DFT results

Q: What does r²SCAN give for Ca3Pd3Cu2 [Cmcm, #63]?
A: The nearest neighbours (Pd–Cu) is 2.51 Å, the nearest neighbours (Ca–Cu) is 3.01 Å and the nearest neighbours (Ca–Pd) is 3.01 Å.

Q: What does r2SCAN+rVV10 give for EuSc2Te4 [P2/m, #10]?
A: The band centre from the Fermi level (filled shells, Te 5s) is -11.31 eV, the electrons per atom (filled shells, Te 5p) is 4.6 and the band centre from the Fermi level (filled shells, Te 5p) is -2.91 eV.